Simulation summary

PBEsol+DMFT gives Sr2NiAl2Ga (space group P-6m2) (on the lattice of Sr2PdAl2Ga) a maximum dynamically screened moment of a d shell in the paramagnetic state of 0.066 μ_B, a max. instantaneous d moment of 0.957 μ_B and a mass enhancement factor of 1.103.
PBEsol+DMFT gives L12 Ni3Co a maximum dynamically screened moment of a d shell in the paramagnetic state of 1.418 μ_B, a max. instantaneous d moment of 1.796 μ_B and a mass enhancement factor of 3.170.